Crystal & Symmetry & System & Method & Remark & Ionization potential [eV] \\
\hline
NdTaO4 & P21/c & (1 0 0) surface plane & DFT-r2SCAN & 4f levels left out & 5.92 \\
Cu2ZnSiS4 & P21/m & (1 0 0) surface plane & r²SCAN+rVV10 & - & 5.10 \\